formula  space group  system  theory  energy relative to the unstrained cell [meV/atom]  mean in-plane stress, positive in tension [GPa]
BSe  R-3m  +2% biaxial strain in the (0001) plane, other dimensions held  LDA  10.82  5.341